Calculated properties

formula & system & functional & remark & ionization potential [eV] \\
\hline
Sb1 Sn1 Te4 Y1 & nanosheet, keeping the SnBiSbTe4 lattice & HSE03 & doubtful & 6.25 \\
S1 Se1 Sn1 & nanosheet & PBE & doubtful & 6.76 \\
Ge1 Sb2 Se4 & nanosheet, in-plane uniaxial ε = +1%, ⊥ shortest lattice translation & rev-vdW-DF2 & doubtful & 5.06 \\
Mo1 Re1 S7 Se1 V2 & nanosheet & r2SCAN & doubtful & 5.76 \\
SnSe (tin selenide) & nanosheet, both in-plane lattice constants changed by +4.5% & revPBE & - & 4.61 \\
W2S3Se & sheet, +1% uniaxial strain in its plane, at right angles to a shortest lattice vector, other dimensions held & r2SCAN & doubtful & 5.52 \\
Mo1 Se1 Te1 & nanosheet & PBE & - & 5.01 \\
Ag1 Cl6 Nb1 & nanosheet, keeping the NaNbCl6 lattice & PBEsol & - & 6.77 \\
S1 Se1 W1 & nanosheet, uniaxial strain εxx = +4%, x ∥ shortest lattice vector & r2SCAN & - & 5.54 \\
SnBi2Te4 & sheet & PBE & - & 5.14 \\
SrSn3O4 & sheet & r2SCAN+D3(BJ) & doubtful & 5.62 \\
HfZrSe4 & sheet & r2SCAN & - & 5.98 \\
Pt1 S3 Se1 Sn1 & nanosheet & PBE0@PBE & doubtful & 7.21 \\
BiSbSe2Te & sheet, +0.75% biaxial strain in its plane & rSCAN & - & 5.87 \\
ordered Ga2Se1.5Te1.5 & nanosheet, keeping the Sb4Se3Te3 lattice & r2SCAN & doubtful: a control may not isolate what it is meant to, or may not be quite as described & 5.43 \\
AlI3 & sheet, +1% biaxial strain in its plane & HSE06 & doubtful: the step to a band edge, which was taken from another method's bands, may not hold here & 6.96 \\